Simulation summary

crystal	system	method	remark	result
In₂O₃ (amorphous)	O atom (bonded to 4 In; 3.07 Å from the defect) at an O vacancy (charge 0; the missing O was bonded to 4 In; nearest metals In at 2.0 Å, In at 2.2 Å, In at 2.5 Å, In at 2.5 Å and In at 3.4 Å)	r2SCAN	such values missed their lab check; a learned potential made the glass; it may ionize in a larger cell	¹⁷O quadrupolar coupling constant C_Q 1.33 MHz; η_Q 0.49
amorphous In-Ga-Zn oxide (In:Ga:Zn = 1:3:2)	O atom (bonded to 2 Ga and 1 Zn at 1.85 to 2.04 Å), defect-free, quenched sample 6	r2SCAN	such values missed their lab check; a learned potential made the glass	¹⁷O quadrupolar coupling constant C_Q 5.66 MHz; η_Q 0.48
amorphous oxide with a metal composition of In:Ga:Zn = 2:3:1	O atom (bonded to 1 In and 3 Ga; to 1 In and 2 Ga without the defect; 3.44 Å from the defect) at interstitial H (charge -1; as a hydroxyl; nearest metals Zn at 2.3 Å, Zn at 2.4 Å, In at 2.6 Å, Ga at 2.6 Å and Ga at 2.7 Å)	r2SCAN	such values missed their lab check; a learned potential made the glass; metals trap two of the electrons, and in HSE06 such forms are almost never as stable as charge +1; includes a lasting rearrangement of the glass	¹⁷O quadrupolar coupling constant C_Q -2.05 MHz; η_Q 0.80
amorphous In-Ga-O with In:Ga = 1:5	O atom (bonded to 2 In and 2 Ga at 1.87 to 2.43 Å), quenched sample no. 7, free of defects	HSE06 on r2SCAN geometries	such values missed their lab check; a learned potential made the glass	¹⁷O quadrupolar coupling constant C_Q 2.34 MHz
amorphous Ga-Zn-O with Ga:Zn = 1:5	O atom (bonded to 1 Ga and 3 Zn; 3.64 Å from the defect) at an O vacancy holding two H (charge +2; as one H on metal and a hydroxyl; the missing O was bonded to 2 Ga and 1 Zn; nearest metals Ga at 1.7 Å, Zn at 2.0 Å, Ga at 2.9 Å, Zn at 3.0 Å and Ga at 3.3 Å)	HSE06 on r2SCAN geometries	such values missed their lab check; a learned potential made the glass	¹⁷O quadrupolar coupling constant C_Q -3.05 MHz
amorphous InGaZnO₄ quenched at 270 K/ps	O atom (bonded to 3 Ga; 3.42 Å from the defect) at an O vacancy (charge +2; the missing O was bonded to 1 In and 2 Ga; nearest metals Ga at 2.0 Å, In at 2.1 Å, In at 2.8 Å, Ga at 3.0 Å and Ga at 3.1 Å)	LAK on r2SCAN geometries	such values missed their lab check; a learned potential made the glass	¹⁷O quadrupolar coupling constant C_Q 6.14 MHz
amorphous In-Ga-Zn oxide (In:Ga:Zn = 3:1:1)	O atom (bonded to 1 In and 2 Ga; to 2 In and 2 Ga without the defect; 3.23 Å from the defect) at an O vacancy (charge 0; the missing O was bonded to 2 In and 1 Ga; nearest metals In at 1.4 Å, Ga at 1.8 Å, In at 2.9 Å, In at 3.3 Å and Zn at 3.5 Å)	HSE06 on r2SCAN geometries	such values missed their lab check; a learned potential made the glass; includes a lasting rearrangement of the glass	¹⁷O quadrupolar coupling constant C_Q 5.32 MHz
amorphous In-Zn-O with In:Zn = 2:1	O atom (bonded to 4 Zn at 1.92 to 1.99 Å), quenched sample no. 3, free of defects	r2SCAN	such values missed their lab check; a learned potential made the glass; the sign means little, as η is near 1	¹⁷O quadrupolar coupling constant C_Q -1.07 MHz; η_Q 0.95
amorphous oxide with a metal composition of In:Ga:Zn = 4:1:1	O atom (bonded to 3 In and 1 Zn at 2.02 to 2.25 Å), quenched sample no. 5, free of defects	r2SCAN	such values missed their lab check; a learned potential made the glass	¹⁷O quadrupolar coupling constant C_Q -1.63 MHz; η_Q 0.69
amorphous In-Ga oxide (In:Ga = 3:1)	O atom (bonded to 2 In and 2 Ga; 2.71 Å from the defect) at interstitial H (charge -1; as H on metal; nearest metals Ga at 1.6 Å, In at 2.3 Å, In at 3.0 Å, Ga at 3.4 Å and In at 3.5 Å)	r2SCAN	such values missed their lab check; a learned potential made the glass; usually not the lowest form at this charge; includes a lasting rearrangement of the glass; the sign means little, as η is near 1	¹⁷O quadrupolar coupling constant C_Q -2.47 MHz; η_Q 0.93
amorphous Ga-Zn-O with Ga:Zn = 5:1	O atom (bonded to 3 Ga; 2.89 Å from the defect) (the lower in coupling of 2 such) at interstitial H (charge -1; as a hydroxyl; nearest metals Ga at 2.3 Å, Zn at 2.4 Å, Ga at 2.6 Å, Ga at 3.1 Å and Zn at 3.2 Å)	r2SCAN	such values missed their lab check; a learned potential made the glass; metals trap two of the electrons	¹⁷O quadrupolar coupling constant C_Q 5.45 MHz; η_Q 0.51
amorphous In-Ga-O with In:Ga = 1:2	O atom (bonded to 2 In and 1 Ga; 3.03 Å from the defect) at an O vacancy (charge 0; the missing O was bonded to 2 In and 1 Ga; nearest metals In at 1.6 Å, Ga at 1.8 Å, In at 2.7 Å, Ga at 3.0 Å and Ga at 3.3 Å)	r2SCAN	such values missed their lab check; a learned potential made the glass	¹⁷O quadrupolar coupling constant C_Q 5.68 MHz; η_Q 0.28
amorphous Ga-Zn-O with Ga:Zn = 2:1	O atom (bonded to 2 Ga and 1 Zn; 3.83 Å from the defect) at an O vacancy holding one H (charge +1; as H on metal; the missing O was bonded to 3 Ga; nearest metals Ga at 1.8 Å, Ga at 1.9 Å, Ga at 2.8 Å, Ga at 3.5 Å and Ga at 3.7 Å)	r2SCAN	such values missed their lab check; a learned potential made the glass; includes a lasting rearrangement of the glass	¹⁷O quadrupolar coupling constant C_Q 5.37 MHz; η_Q 0.53
amorphous Ga-Zn oxide (Ga:Zn = 1:2)	O atom (bonded to 1 Ga and 3 Zn; 2.70 Å from the defect) at an O vacancy holding one H (charge +1; as H on metal; the missing O was bonded to 2 Ga and 1 Zn; nearest metals Ga at 2.1 Å, Zn at 2.3 Å, Ga at 2.4 Å, Ga at 3.0 Å and Zn at 3.2 Å)	LAK on r2SCAN geometries	such values missed their lab check; a learned potential made the glass; includes a lasting rearrangement of the glass; the sign means little, as η is near 1	¹⁷O quadrupolar coupling constant C_Q -1.43 MHz
amorphous oxide with a metal composition of In:Ga:Zn = 3:2:1	O atom (bonded to 2 In and 2 Ga; 2.47 Å from the defect) at interstitial H (charge -1; as H on metal; nearest metals In at 1.8 Å, In at 1.9 Å, Ga at 2.9 Å, Ga at 3.0 Å and Ga at 3.1 Å)	r2SCAN	such values missed their lab check; a learned potential made the glass; usually not the lowest form at this charge; includes a lasting rearrangement of the glass	¹⁷O quadrupolar coupling constant C_Q -2.96 MHz; η_Q 0.86
amorphous oxide with a metal composition of In:Ga:Zn = 2:1:2	O atom (bonded to 2 In, 1 Ga and 1 Zn; 2.88 Å from the defect) at an O vacancy (charge +2; the missing O was bonded to 2 In, 1 Ga and 1 Zn; nearest metals Ga at 1.6 Å, Zn at 1.9 Å, In at 2.5 Å, In at 2.7 Å and In at 3.3 Å)	LAK on r2SCAN geometries	such values missed their lab check; a learned potential made the glass; includes a lasting rearrangement of the glass	¹⁷O quadrupolar coupling constant C_Q -3.05 MHz
amorphous In-Zn-O with In:Zn = 1:3	O atom (bonded to 1 In and 3 Zn; 3.11 Å from the defect) at interstitial H (charge -1; as H on metal; nearest metals In at 1.8 Å, Zn at 2.5 Å, Zn at 2.6 Å, Zn at 2.7 Å and Zn at 3.2 Å)	LAK on r2SCAN geometries	such values missed their lab check; a learned potential made the glass; usually not the lowest form at this charge	¹⁷O quadrupolar coupling constant C_Q -1.77 MHz
amorphous In-Zn-O with In:Zn = 1:2	O atom (bonded to 3 In; 3.84 Å from the defect) at interstitial H (charge -1; as H on metal; nearest metals Zn at 1.7 Å, Zn at 2.0 Å, In at 2.0 Å, In at 2.8 Å and Zn at 3.3 Å)	LAK on r2SCAN geometries	such values missed their lab check; a learned potential made the glass; it may ionize in a larger cell; usually not the lowest form at this charge	¹⁷O quadrupolar coupling constant C_Q 4.68 MHz
amorphous In-Ga-Zn oxide (In:Ga:Zn = 3:1:2)	O atom (bonded to 3 In and 1 Zn; 3.95 Å from the defect) at interstitial H (charge +1; as a hydroxyl; nearest metals Zn at 2.4 Å, Zn at 2.5 Å, Zn at 2.7 Å, Zn at 2.8 Å and Ga at 3.1 Å)	LAK on r2SCAN geometries	such values missed their lab check; a learned potential made the glass	¹⁷O quadrupolar coupling constant C_Q -1.77 MHz
amorphous Ga2O3	O atom (bonded to 3 Ga at 1.82 to 2.00 Å) (the highest in coupling of 3 such), defect-free, quenched sample 8	r2SCAN	such values missed their lab check; a learned potential made the glass	¹⁷O quadrupolar coupling constant C_Q 5.35 MHz; η_Q 0.66
amorphous In-Ga-Zn oxide (In:Ga:Zn = 5:1:3)	O atom (bonded to 1 In and 3 Zn at 1.97 to 2.27 Å), defect-free, quenched sample 5	HSE06 on r2SCAN geometries	such values missed their lab check; a learned potential made the glass	¹⁷O quadrupolar coupling constant C_Q -1.67 MHz
amorphous In-Zn oxide (In:Zn = 1:1)	O atom (bonded to 3 In and 1 Zn at 1.99 to 2.34 Å), defect-free, quenched sample 5	r2SCAN	such values missed their lab check; a learned potential made the glass	¹⁷O quadrupolar coupling constant C_Q -2.54 MHz; η_Q 0.85
amorphous oxide with a metal composition of In:Ga:Zn = 5:1:6	O atom (bonded to 3 In and 1 Ga; 3.04 Å from the defect) at an O vacancy (charge +2; the missing O was bonded to 3 In; nearest metals In at 2.1 Å, In at 2.3 Å, In at 2.4 Å, In at 3.0 Å and In at 3.2 Å)	LAK on r2SCAN geometries	such values missed their lab check; a learned potential made the glass	¹⁷O quadrupolar coupling constant C_Q -1.94 MHz
amorphous In-Zn-O with In:Zn = 5:1	O atom (bonded to 3 In; to 2 In and 1 Zn without the defect; 3.43 Å from the defect) at an O vacancy (charge +2; the missing O was bonded to 4 In; nearest metals In at 1.8 Å, In at 2.4 Å, In at 2.9 Å, In at 3.0 Å and Zn at 3.2 Å)	HSE06 on r2SCAN geometries	such values missed their lab check; a learned potential made the glass	¹⁷O quadrupolar coupling constant C_Q 3.93 MHz